First-principles data

CO on TaSi₂(101̄2) with Si termination and an O precoverage of 5.9 per nm², slab area 1.53 × 10⁻¹⁴ cm² per cell
functional: rev-vdW-DF2
remark: the surface itself rearranges
minimum adsorbate–surface C–Ta distance: 2.10 angstrom
C–O bond length in the adsorbate: 1.16 angstrom